With CCSD(T)//ωB97X-D3(BJ), we obtain for the gas-phase abstraction CoCl2 + CH3 → CoCl + CH3Cl (remark: the same calculation in ωB97M-V missed its lab check on activation energies; the saddle lies below the separated products; part of the path wasn't followed, so the barrier may be higher; its basis overbinds saddles with such heavy atoms, so the barrier is probably too low) a transition-state enthalpy at 298 K (relative to the separated reactants, triplet path) of -0.6 kJ/mol.

Calculations on the bimolecular gas-phase O-transfer step from Co(CO)3 + N2O to CoO(CO)3 + N2 with ωB97M-V//ωB97X-D3(BJ) (remark: this method missed its lab check on activation energies; spin-contaminated) yield a transition-state enthalpy at 298 K (relative to the separated reactants, doublet path, step 1 of 2) of 56.5 kJ/mol.

Calculations on the vapor-phase ligand metathesis of SiCl4 with AlH3 giving SiHCl3 and AlH2Cl with PBE0-D3(BJ)//ωB97X-D3(BJ) (remark: not checked against measurements) yield a relative enthalpy ΔH of the singlet TS in step 1 of 2 at 298 K (separated reactants as zero) of -5.3 kJ mol⁻¹.

With ωB97M-V//ωB97X-D3(BJ), we obtain for the vapor-phase ligand metathesis of Rh(CH2CHCH2)(CO)2 with Si2H6 giving RhH(CO)2 and CH2CHCH2SiH2SiH3 (remark: not checked against measurements; a lower saddle may exist) a relative enthalpy ΔH of the singlet TS in step 2 of 2 at 298 K (separated reactants as zero) of 47.0 kJ mol⁻¹.

With ωB97M-V//ωB97X-D3(BJ), we obtain for the formation of MoOF3 and SiCl3F from MoOF4 and SiCl3 via gas-phase abstraction (remark: this method missed its lab check on activation energies; part of the path wasn't followed, so the barrier may be higher) a transition-state enthalpy at 298 K (relative to the separated reactants, doublet path) of -9.1 kJ/mol.

Calculations on the gas-phase ligand exchange Ti(N(CH3)2)3Cp + AlH3 → TiH(N(CH3)2)2Cp + AlH2(N(CH3)2) with PBE0-D3(BJ)//ωB97X-D3(BJ) (remark: not checked against measurements; the saddle lies below the separated products; part of the path wasn't followed, so the barrier may be higher) yield a relative enthalpy ΔH of the singlet TS at 298 K (separated reactants as zero) of -104.0 kJ mol⁻¹.

With ωB97M-V//ωB97X-D3(BJ), we obtain for the gas-phase ligand exchange Cu(iPr-amd) + Al(CH3)2Cl → CuCl + Al(iPr-amd)(CH3)2 (iPr-amd: N,N'-diisopropylacetamidinate) (remark: not checked against measurements) a relative enthalpy ΔH of the singlet TS in step 2 of 2 at 298 K (separated reactants as zero) of -207.9 kJ mol⁻¹.

Calculations on the gas-phase oxidative addition CoCp(CO) + H2 → CoH2Cp(CO) with PW6B95-D3(BJ)//ωB97X-D3(BJ) (remark: the same calculation in ωB97M-V missed its lab check on activation energies) yield a relative enthalpy ΔH of the singlet TS in step 2 of 2 at 298 K (separated reactants as zero) of -2.3 kJ mol⁻¹.

Calculations on the gas-phase oxidative addition Ru(chd)(CO)2 + HCl → RuH(chd)Cl(CO)2 (chd: 1,3-cyclohexadiene) with ωB97M-V//ωB97X-D3(BJ) (remark: this method missed its lab check on activation energies; part of the path wasn't followed, so the barrier may be higher; a lower saddle may exist) yield a relative enthalpy ΔH of the singlet TS in step 2 of 2 at 298 K (separated reactants as zero) of -25.0 kJ mol⁻¹.

Calculations on the insertion reaction ZrF4 + SiH2 → Zr(SiH2F)F3 in the gas phase with r2SCAN-D4//ωB97X-D3(BJ) (remark: the same calculation in ωB97M-V missed its lab check on activation energies) yield a relative enthalpy ΔH of the singlet TS in step 2 of 2 at 298 K (separated reactants as zero) of -122.9 kJ mol⁻¹.

Calculations on the gas-phase silylation IrCl(CO)3 + SiH4 → Ir(SiH3)(CO)3 + HCl with PW6B95-D3(BJ)//ωB97X-D3(BJ) (remark: not checked against measurements) yield a relative enthalpy ΔH of the singlet TS in step 1 of 2 at 298 K (separated reactants as zero) of 42.7 kJ mol⁻¹.

Calculations on the gas-phase insertion MoO2I2 + SiCl2 → MoO2(SiCl2I)I with ωB97M-V//ωB97X-D3(BJ) (remark: this method missed its lab check on activation energies; a lower saddle may exist) yield a relative enthalpy ΔH of the singlet TS in step 2 of 2 at 298 K (separated reactants as zero) of -67.4 kJ mol⁻¹.

With ωB97M-V//ωB97X-D3(BJ), we obtain for the gas-phase oxidative addition Pt(PF3)3 + H2 → PtH2(PF3)3 (remark: this method missed its lab check on activation energies; part of the path wasn't followed, so the barrier may be higher) a relative enthalpy ΔH of the singlet TS in step 2 of 2 at 298 K (separated reactants as zero) of 17.8 kJ mol⁻¹.

With CCSD(T)//ωB97X-D3(BJ), we obtain for the gas-phase addition MoO2Cl2 + NH3 → Mo(NH2O)(OH)Cl2 (remark: not checked against measurements; spin-contaminated; part of the path wasn't followed, so the barrier may be higher; its basis overbinds saddles with such heavy atoms, so the barrier is probably too low) a relative enthalpy ΔH of the singlet TS in step 1 of 2 at 298 K (separated reactants as zero) of 261.1 kJ mol⁻¹.

Calculations on the gas-phase reaction Ru(C2H5)Cp(CO)2 + HOSiH2OSiH2OH → Ru(OSiH2OSiH2OH)Cp(CO)2 + C2H6 (second reactant: a molecular model of a pair of neighbouring silanols; surface modeled: silica) with PBE0-D3(BJ)//ωB97X-D3(BJ) (remark: not checked against measurements; a proton relay through the neighboring OH wasn't searched, and can be far lower; a lower saddle may exist) yield a relative enthalpy ΔH of the singlet TS in step 2 of 2 at 298 K (separated reactants as zero) of 139.7 kJ mol⁻¹.

With r2SCAN-D4//ωB97X-D3(BJ), we obtain for the gas-phase oxygen transfer MoO3 + CO → MoO2 + CO2 (remark: the same calculation in ωB97M-V missed its lab check on activation energies; the saddle lies below the separated products; part of the path wasn't followed, so the barrier may be higher) a relative enthalpy ΔH of the singlet TS at 298 K (separated reactants as zero) of -71.4 kJ mol⁻¹.

With r2SCAN-D4//ωB97X-D3(BJ), we obtain for the vapor-phase ligand metathesis of Rh(CH2CHCH2)3 with AlH(CH3)2 giving RhH(CH2CHCH2)2 and Al(CH2CHCH2)(CH3)2 (remark: not checked against measurements) a relative enthalpy ΔH of the singlet TS in step 1 of 2 at 298 K (separated reactants as zero) of 2.2 kJ mol⁻¹.

With ωB97M-V//ωB97X-D3(BJ), we obtain for the gas-phase insertion MoH2Cp2 + SiCl2 → MoH(SiHCl2)Cp2 (remark: this method missed its lab check on activation energies; part of the path wasn't followed, so the barrier may be higher) a relative enthalpy ΔH of the singlet TS at 298 K (separated reactants as zero) of 19.5 kJ mol⁻¹.

Calculations on the gas-phase reaction Mo(MeCp)(CO)2(NO) + Si(NH2)4 → Mo(NH2)(CO)2(NO) + Si(NH2)3(cyclo[C(CH3)CHCHCHCH]) (second reactant: a molecular model of an amino group; surface modeled: silicon nitride) with PBE0-D3(BJ)//ωB97X-D3(BJ) (remark: not checked against measurements; another of the model's groups binds in the highest saddle, which may lie too low) yield a relative enthalpy ΔH of the singlet TS in step 1 of 2 at 298 K (separated reactants as zero) of 144.8 kJ mol⁻¹.

Calculations on the gas-phase oxidative addition Ir(MeCp) + CH4 → IrH(MeCp)(CH3) with PW6B95-D3(BJ)//ωB97X-D3(BJ) (remark: the same calculation in ωB97M-V missed its lab check on activation energies; DFT didn't confirm the whole path; strong spin-orbit coupling is left out) yield a H(TS) − H(separated reactants) at 298 K for triplet step 2 of 2 of -58.5 kJ mol⁻¹.

Calculations on the vapor-phase ligand metathesis of VOCl3 with BH3 giving VH(O)Cl2 and BH2Cl with PW6B95-D3(BJ)//ωB97X-D3(BJ) (remark: not checked against measurements) yield a relative enthalpy ΔH of the singlet TS in step 1 of 2 at 298 K (separated reactants as zero) of -20.0 kJ mol⁻¹.

With PBE0-D3(BJ)//ωB97X-D3(BJ), we obtain for the vapor-phase ligand metathesis of WF6 with BCl3 giving WClF5 and BCl2F (remark: not checked against measurements) a relative enthalpy ΔH of the singlet TS in step 2 of 2 at 298 K (separated reactants as zero) of 62.6 kJ mol⁻¹.

Calculations on MoO2I2 + HCHO → Mo(HCOO)(OH)I2 (addition, gas phase) with ωB97M-V//ωB97X-D3(BJ) (remark: not checked against measurements) yield a relative enthalpy ΔH of the singlet TS in step 1 of 2 at 298 K (separated reactants as zero) of 77.1 kJ mol⁻¹.

Calculations on the gas-phase oxidative addition of N2H4 to RhCl(CO) to form Rh(NH2)2Cl(CO) with PBE0-D3(BJ)//ωB97X-D3(BJ) (remark: the same calculation in ωB97M-V missed its lab check on activation energies; part of the path wasn't followed, so the barrier may be higher; a far lower saddle may exist) yield a transition-state enthalpy at 298 K (relative to the separated reactants, triplet path) of 51.2 kJ/mol.